DFT (r2SCAN) run on Ag4RuSc5 (P4/mmm) finished: distance between the nearest scandium and ruthenium atoms = 2.79 angstrom, distance between the nearest scandium and silver atoms = 2.94 angstrom
DFT (r2SCAN) run on Ca2Li3NpS6 (C2/m) finished: distance between the nearest lithium and sulfur atoms = 2.57 angstrom, distance between the nearest neptunium and sulfur atoms = 2.63 angstrom, distance between the nearest calcium and sulfur atoms = 2.80 angstrom
r2SCAN+rVV10 run on Bi2Nb (C2/m) finished: distance between the nearest niobium and bismuth atoms = 2.93 angstrom
DFT (r2SCAN) run on Y2CuZnAs2O2 (P-4m2) finished: distance between the nearest yttrium and oxygen atoms = 2.23 angstrom, distance between the nearest copper and arsenic atoms = 2.50 angstrom, distance between the nearest zinc and arsenic atoms = 2.50 angstrom
DFT (r2SCAN) run on S4Sc2YZr (P2/m) finished: distance between the nearest scandium and sulfur atoms = 2.58 angstrom, distance between the nearest zirconium and sulfur atoms = 2.67 angstrom, distance between the nearest yttrium and sulfur atoms = 2.71 angstrom
DFT (r2SCAN) run on G-phase Ge7Ni16Ti6 finished: distance between the nearest nickel and germanium atoms = 2.30 angstrom, distance between the nearest titanium and nickel atoms = 2.67 angstrom
DFT (r2SCAN) run on AlBa2NbS6 (R-3m) finished: distance between the nearest aluminum and sulfur atoms = 2.38 angstrom, distance between the nearest niobium and sulfur atoms = 2.43 angstrom, distance between the nearest barium and sulfur atoms = 3.42 angstrom
r2SCAN+rVV10 run on C13H14O3S (P-1) finished: distance between the nearest hydrogen and oxygen atoms = 1.01 angstrom, distance between the nearest carbon and hydrogen atoms = 1.08 angstrom, distance between the nearest carbon and oxygen atoms = 1.23 angstrom, C–C nearest-neighbor distance = 1.36 angstrom, distance between the nearest carbon and sulfur atoms = 1.74 angstrom
DFT (r2SCAN) run on CdGd4Pt (F-43m) finished: distance between the nearest gadolinium and platinum atoms = 2.87 angstrom, Cd–Cd nearest-neighbor distance = 3.13 angstrom, distance between the nearest gadolinium and cadmium atoms = 3.33 angstrom
DFT (r2SCAN) run on V2Te3 (R-3c) finished: distance between the nearest vanadium and tellurium atoms = 2.76 angstrom
r2SCAN+rVV10 run on CoRuS2 (P-4m2) finished: distance between the nearest cobalt and sulfur atoms = 2.24 angstrom, distance between the nearest ruthenium and sulfur atoms = 2.24 angstrom
r2SCAN+rVV10 run on BaCr2Se4 (Pmmn) finished: distance between the nearest chromium and selenium atoms = 2.52 angstrom, distance between the nearest barium and selenium atoms = 3.13 angstrom
DFT (r2SCAN) run on CoGaIrNb (I-4m2) finished: distance between the nearest cobalt and gallium atoms = 2.67 angstrom, distance between the nearest niobium and cobalt atoms = 2.67 angstrom, distance between the nearest niobium and iridium atoms = 2.67 angstrom
r2SCAN+U run on Ba4Bi3CuO12 (I4/mmm) finished: distance between the nearest bismuth and oxygen atoms = 2.07 angstrom, distance between the nearest copper and oxygen atoms = 2.07 angstrom, distance between the nearest barium and oxygen atoms = 3.00 angstrom
DFT (r2SCAN) run on CuPS3Tl (P21/c) finished: distance between the nearest phosphorus and sulfur atoms = 2.02 angstrom, distance between the nearest copper and sulfur atoms = 2.20 angstrom, distance between the nearest thallium and sulfur atoms = 3.17 angstrom
DFT (r2SCAN) run on Al3Ba2MgSn4 (P-4m2) finished: distance between the nearest aluminum and tin atoms = 2.74 angstrom, distance between the nearest magnesium and tin atoms = 2.91 angstrom, distance between the nearest barium and tin atoms = 3.68 angstrom